{"formula": "BaCaPb", "sg": "P4/nmm", "case": "(001) surface, 8.4 Å film", "xc": "DFT-LDA", "valence band maximum below the vacuum level [eV]": 2.31}
{"formula": "monoclinic Pb3SSeTe(110) surface", "sg": "P21/m", "case": "7.7-Å-thick slab", "xc": "r2SCAN+rVV10", "valence band maximum below the vacuum level [eV]": 4.86}
{"formula": "ε-indium sulfide(10-10) surface", "case": "5.7-Å-thick slab", "xc": "DFT (PBEsol)", "valence band maximum below the vacuum level [eV]": 6.47}
{"formula": "ordered GeS0.5Se0.5", "case": "neutral Se vacancy defect (v_Se) in a sheet, 32 atoms/cell", "xc": "EV93", "valence band maximum below the vacuum level [eV]": 4.01}